When MoOCl4 adsorbed on amorphous HfO2 with 6.7 F per nm² (1.19 nm² cell) is calculated with transition-state theory on rev-vdW-DF2//r2SCAN+rVV10 (remark: not checked against measurements; one patch of a glass that a learned potential made; the slab has a lower form), the Arrhenius activation energy of molecular desorption at 250 °C is 1.18 eV, the base-10 logarithm of the rate constant for desorption of the intact molecule in s⁻¹ at 150 °C is 3.7, the base-10 logarithm of the rate constant for desorption of the intact molecule in s⁻¹ at 250 °C is 6.4, the base-10 logarithm of the rate constant for desorption of the intact molecule in s⁻¹ at 350 °C is 8.2 and the base-10 logarithm of the rate constant for desorption of the intact molecule in s⁻¹ at 450 °C is 9.4.

When MoO2Cl2 adsorbed on a full inhibitor layer of aniline (bound by aniline → C6H6N* + ½ H2; 2.7 per nm²), less one molecule per cell, on bare tungsten(110) (simulation cell cross-section 1.48 nm²) is calculated with transition-state theory on rev-vdW-DF2//r2SCAN+rVV10 (remark: not checked against measurements; with estimated vibrations), the Arrhenius activation energy of molecular desorption at 400 °C is 5.03 eV, the base-10 logarithm of the rate constant for desorption of the intact molecule in s⁻¹ at 250 °C is -30.5, the base-10 logarithm of the rate constant for desorption of the intact molecule in s⁻¹ at 400 °C is -19.6 and the base-10 logarithm of the rate constant for desorption of the intact molecule in s⁻¹ at 550 °C is -12.8.